Simulation summary

orthorhombic BaCaMgSbP (Cmc2₁) | r2SCAN+rVV10 | hole mass along the a-axis: 0.36 m0 | hole mass parallel to the c-axis: 1.4 m0 | m_h* (∥ b): 1.4 m0
orthorhombic Sr₂MnMoN₄ (Pmmn) | r2SCAN | m_h* (∥ b): 0.47 m0 | hole mass parallel to the c-axis: 3.5 m0 | hole mass along the a-axis: 7.7 m0
Cr2O5 (P-1) | r2SCAN+U+rVV10 | m_h* (12° from c): 2.8 m0 | hole eff. mass (14° from bc-plane normal): 17 m0 | hole effective mass at 4° from the normal to the ac plane: 28 m0
MgGa2Se4 (I-4) | r2SCAN+rVV10 | valence-band hole effective mass within the ab plane: 1.2 m0 | hole mass parallel to the c-axis: 1.1 m0
YAuS2 (Pnma) | r2SCAN | m_h* (∥ b): 0.51 m0 | hole mass parallel to the c-axis: 0.69 m0
monoclinic Rb₂PuBr₂Cl₄ (C2/m) | r2SCAN+rVV10 | hole eff. mass (20° from ab-plane normal): 1.7 m0 | m_h* (∥ b): 6.8 m0
KVSbI6 (P312) | r2SCAN+U+rVV10 | valence-band hole effective mass within the ab plane: 4.9 m0 | hole mass parallel to the c-axis: 2.8 m0
orthorhombic C₈H₉IO₂ (Cmc2₁) | r2SCAN+rVV10 | hole mass parallel to the c-axis: 1.9 m0 | hole mass along the a-axis: 3.2 m0 | m_h* (∥ b): 5.9 m0
monoclinic PbTi(PO₄)₂ (C2/c) | r2SCAN | hole eff. mass (10° from ab-plane normal): 2.3 m0 | m_h* (∥ b): 4.3 m0 | m_h* (10° from a): 7.1 m0
Rb3FeS3 (Cmce) | r2SCAN+rVV10 | m_h* (∥ b): 4.5 m0 | hole mass parallel to the c-axis: 14 m0 | hole mass along the a-axis: 41 m0
orthorhombic RbPuSbO₆ (Imma) | r2SCAN | m_h* (∥ b): 2.9 m0 | hole mass parallel to the c-axis: 15 m0 | hole mass along the a-axis: 29 m0
orthorhombic Sr₂Mn₂O₅ (Cmmm) | r2SCAN+U | m_h* (∥ b): 0.28 m0 | hole mass along the a-axis: 1.4 m0 | hole mass parallel to the c-axis: 8.7 m0
RaCoTeO6 (C2) | r2SCAN+U | hole effective mass at 7° from [101̄]: 5.4 m0 | m_h* (∥ b): 9.8 m0 | hole effective mass at 17° from [101]: 18 m0
tetragonal LiHg₂AlS₄ (I4̄) | r2SCAN | valence-band hole effective mass within the ab plane: 1.5 m0 | hole mass parallel to the c-axis: 1.4 m0
triclinic C₁₂H₁₄FeN₂O₂S₂ (P1̄) | r2SCAN+rVV10 | effective hole mass along a direction 6 degrees from the crystallographic b axis: 6.2 m0 | hole effective mass at 30° from [101]: 36 m0
trigonal Cs₂SeF₆ (P3̄m1) | r2SCAN | valence-band hole effective mass within the ab plane: 11 m0
monoclinic Bi₃FeCr₂O₁₂ (C2/c) | r2SCAN+U | m_h* (10° from c): 2.0 m0 | hole eff. mass (10° from bc-plane normal): 6.2 m0 | m_h* (∥ b): 7.6 m0
CeH2CP2O6 (C2/m) | r2SCAN+U | hole effective mass at 15° from [101̄]: 1.7 m0 | hole effective mass at 12° from [101]: 3.0 m0
monoclinic C₁₁H₁₄ClNOS (P2₁) | r2SCAN+rVV10 | m_h* (3° from a): 7.9 m0 | m_h* (∥ b): 38 m0
rhombohedral GaRhO₃ (R3̄) | r2SCAN | valence-band hole effective mass within the ab plane: 5.0 m0 | hole mass parallel to the c-axis: 11 m0
monoclinic AuPO₄ (C2/c) | r2SCAN | m_h* (36° from c): 1.3 m0 | hole eff. mass (36° from bc-plane normal): 3.3 m0 | m_h* (∥ b): 16 m0
monoclinic KCeBr₅ (C2/c) | r2SCAN+rVV10 | hole mass along the a-axis: 2.7 m0 | m_h* (∥ b): 3.6 m0 | hole effective mass m_h* normal to the (001) plane: 10 m0
triclinic C₁₂H₁₅ClO₃ (P1̄) | r2SCAN+rVV10 | hole effective mass at 10° from [101]: 15 m0 | m_h* (29° from a): 27 m0
triclinic Pr₆Si₄S₁₇ (P1̄) | r2SCAN | m_h* (8° from a): 5.3 m0 | hole eff. mass (9° from ab-plane normal): 12 m0 | effective hole mass along a direction 5 degrees from the crystallographic b axis: 17 m0